Calculations on Co6NiPd [Pmm2] with PET-OMat-S (machine-learned potential) yield an energy of mixing from Co3Ni and Co3Pd in the P-6m2 structure of -0.394 meV/atom.